First-principles data

crystal; space group; functional; E_form [eV per atom]
SrScPt2Ga4; No. 38; r2SCAN meta-GGA; -0.80
PaHg; No. 187; r2SCAN meta-GGA; -0.01
Sc2CSb; No. 166; r2SCAN meta-GGA; -0.86
AgReO2F4; No. 113; r2SCAN+rVV10; -1.92
C24H38Si2; No. 2; r2SCAN+rVV10; -0.13
Ti5GaSn2; I4/mcm; r2SCAN meta-GGA; -0.46
iron cobaltite (Co2FeO4); No. 74; r2SCAN+U; -1.43
V2Mo2Al; No. 12; r2SCAN meta-GGA; -0.16
La4PtS7; C2/m; r2SCAN meta-GGA; -2.08
SrMgAu2In; No. 119; r2SCAN meta-GGA; -0.67
ScRuRhGe; No. 216; r2SCAN meta-GGA; -0.81
Cu2HgSnS4; No. 31; r2SCAN meta-GGA; -0.38